DFT results

Compound & Symmetry & Case & Method & Remark & Result \\
\hline
Hf2CSe MAX phase & - & neutral Se-on-C antisite defect, 32-atom cell, from the pure elements & r2SCAN+SOC & doubtful: it includes the strain energy of another functional's geometry & formation energy 2.48 eV \\
(11-20) trigonal HgScRbBr6 surface & P312 & 3.5 Å film & HSEsol & - & ionization energy 7.63 eV \\